Simulation summary

ferroelectric orthorhombic hafnium oxide, oxygen monovacancy neighboring a silicon dopant on a hafnium site (VO–SiHf), charge -3, spin 1/2, on the O site with 3 Hf at a mean 2.10 Å, about C1 symmetry, nucleus: Hf with 6 O at 2.03 to 2.23 Å, 3.14 Å from the atom with the most spin / DD-PBE0 on HSE06 geometries (remark: hardly checked against measurements for such a metal; the electron may be partly the host's own; the orbital term is left out, and may be large; the isotropic part lacks core polarization) / Hf-177 isotropic HFCC: 193 MHz / dipolar ¹⁷⁷Hf hyperfine coupling constant T (A∥ = a_iso + 2T): 10.2 MHz